r²SCAN+rVV10 predicts that cubic LiBa2TiO6 (Fm-3m) has a calculated band gap of 0.00 eV.

DFT-PBEsol gives cubic Ti3Si (Pm-3n) (in the V3Si lattice) a calculated band gap of 0.00 eV.

Experimentally, unstrained CaS (cubic, Fm-3m) has a band gap of 4.52 eV (single crystal, indirect, optical absorption). BEEF-vdW gives hexagonal CaS (P63/mmc) (uniaxial strain ∥ [11-20]: -0.5%) a calculated band gap of 2.76 eV.

DFT-HSE06 gives Pd5ZnP (P4/mmm) a calculated band gap of 0.00 eV.

evGW@r²SCAN predicts that KIrS2 (R3m) (+3% uniaxial strain along [0001]) has a calculated band gap of 2.28 eV.

B3PW91 predicts that monoclinic Sc2C3N6 (C2/m) has a calculated band gap of 3.27 eV.

DFT-HSE06 predicts that monoclinic ScYAl2N4 (P2/m) has a calculated band gap of 1.72 eV.

optPBE-vdW gives tetragonal Pt4NbV3 (I4/mmm) (in the Co4NbV3 lattice) a calculated band gap of 0.00 eV.

evGW@r²SCAN gives YCuSnSe2S (Cc) a calculated band gap of 2.01 eV.

revM11 predicts that monoclinic Na2CaHfTe4 (P2/m) (at p = 2 GPa) has a calculated band gap of 5.15 eV.

DFT-r2SCAN predicts that orthorhombic Cd2Zn2S3Te (Amm2) (at p = 4 GPa) has a calculated band gap of 0.71 eV.

HISS gives InCl2Br (C2/m) a calculated band gap of 4.88 eV.

DFT-r2SCAN predicts that tetragonal Hg4S2SeTe (I-42m) (in the Cd4S2SeTe lattice) has a calculated band gap of 0.00 eV.

DFT-HSE06 gives tetragonal BaPtSnGe2 (I4mm) a calculated band gap of 0.00 eV.

GFN1-xTB (tight binding) gives GeSi3 (R-3) (-0.5% uniaxial strain along [0001]) a calculated band gap of 0.00 eV.

DFT-r2SCAN predicts that orthorhombic ScPt2In (Cmcm) has a calculated band gap of 0.00 eV.

r²SCAN+SOC gives hexagonal W2P3 (P-6m2) a calculated band gap of 0.00 eV.

HSE06+D3(BJ) gives rhombohedral HfPt2S6 (R-3) a calculated band gap of 1.98 eV.

r²SCAN+SOC gives monoclinic Ba3SrSi2S8 (C2) a calculated band gap of 3.50 eV.

r²SCAN+D3(BJ) gives tetragonal K2SbO3F (I4mm) a calculated band gap of 1.80 eV.

DFT-HSE06 gives rhombohedral ScAgTe2 (R3m) a calculated band gap of 1.02 eV.

DFT-HSE06 predicts that tetragonal Ti3Pt2Au (P4/mmm) has a calculated band gap of 0.00 eV.

DFT-HSE06 gives orthorhombic ReNi2 (Cmcm) a calculated band gap of 0.00 eV.

DFT (LDA) predicts that tetragonal FrInO2 (I-42d) (uniaxial strain ∥ [100]: -2%) has a calculated band gap of 1.62 eV.

rSCAN gives tetragonal Li2BaHfO4 (I-42m) (in the Li2BaTiO4 lattice) a calculated band gap of 4.67 eV.

DFT-HSE06 predicts that monoclinic NaIBr2 (C2/m) has a calculated band gap of 2.40 eV.

DFT (LDA) gives tetragonal HfTiN2O (I4mm) (ε_biax = +1.6% in the (110) plane) a calculated band gap of 0.85 eV.

DSH gives monoclinic Na6In2As3P (Cm) a calculated band gap of 1.42 eV.

DFT (LDA) gives NbNiSi (I4/mmm) (on the lattice of ZrNiSi) a calculated band gap of 0.00 eV.

DFT-HSE06 predicts that rhombohedral Al6GaN3As4 (R3m) has a calculated band gap of 0.00 eV.

vdW-DF-cx predicts that SrPdIn (C2/m) has a calculated band gap of 0.00 eV.

AM05 predicts that Ag2ZnVTe4 (I-4) has a calculated band gap of 0.00 eV.